Formula, Case, Theory, Remark, Segregation energy from a substitutional site in bulk Ir (negative if bound) [eV]
Mg segregated at the Σ5 (310)[001] symmetric tilt grain boundary in fcc Ir, "most compressed Ir substitutional site, solute coverage 1/0.94 nm⁻²", r2SCAN, this method missed its lab check, -0.04